We ran DFT-PBEsol on Mg₂YLu₂In in P3m1 and found that its volume is 24.9 Å³ per atom.